Computed values

Formula & Case & Method & Remark & Thermochemical onset at 0 K [eV] \\
\hline
F-loss channel forming IrOF₂⁻ in DEA to gaseous IrOF₃ & - & PBE0-D3(BJ)//ωB97X-D3(BJ) & not checked against measurements & -0.03 \\
reaction TaCl₅(C₂H₄)(g) + e⁻ → TaCl₄(C₂H₄)⁺(g) + Cl⁻(g) + e⁻ & - & B2GP-PLYP-D3(BJ)//ωB97X-D3(BJ) & not checked against measurements & 7.06 \\
the gas-phase dissociative ionization e⁻ + RuOBr2 → RuBr2⁺ + O + 2 e⁻ & - & CCSD(T)//ωB97X-D3(BJ) & not checked against measurements; some of this molecule's thresholds have a large triples correction; a ground state's spin is unsure; spin-contaminated & 13.79 \\
gas-phase dissociative ionization e⁻ + SiMe3(CH2Ph) → SiMe3 + CH2Ph⁺ + 2 e⁻ & - & B2GP-PLYP-D3(BJ)//ωB97X-D3(BJ) & not checked against measurements & 10.55 \\
the gas-phase dissociative electron attachment e⁻ + ZrCpH → ZrCp + H⁻ & - & CCSD(T)//ωB97X-D3(BJ) & not checked against measurements; a ground state's spin is unsure & 2.55 \\
appearance of H⁺ from gaseous IrH₂Cl under electron impact (co-products: IrHCl + 2 e⁻) & - & PBE0-D3(BJ)//ωB97X-D3(BJ) & not checked against measurements & 16.66 \\
gas-phase dissociative attachment (e + InF₃(CO) → CO + InF₃⁻) & - & CCSD(T)//ωB97X-D3(BJ) & not checked against measurements & -1.96 \\
the gas-phase dissociative ionization e⁻ + Rh(SiH3) → Rh + SiH3⁺ + 2 e⁻ & - & PBE0-D3(BJ)//ωB97X-D3(BJ) & not checked against measurements; a ground state's spin is unsure; an atom's spin-orbit lowering may be too small & 11.01 \\
the gas-phase dissociative electron attachment e⁻ + SO2Br → SO2 + Br⁻ & - & r²SCAN-D4//ωB97X-D3(BJ) & not checked against measurements & -2.86 \\
the gas-phase dissociative electron attachment e⁻ + Ta(allyl)Cl4 → TaCl4⁻ + allyl & - & r²SCAN-D4//ωB97X-D3(BJ) & not checked against measurements; a ground state's spin is unsure & 0.04 \\
gas-phase ion-pair formation e⁻ + CuF(dmap) → CuF⁻ + dmap⁺ (rearranged) + e⁻ & dmap: 1-dimethylamino-2-propoxo & PBE0-D3(BJ)//ωB97X-D3(BJ) & not checked against measurements & 7.04 \\
the gas-phase dissociative ionization e⁻ + Y(OMe)2 → Y(OMe) + OCH3⁺ (rearranged) + 2 e⁻ & - & PBE0-D3(BJ)//ωB97X-D3(BJ) & not checked against measurements & 11.78 \\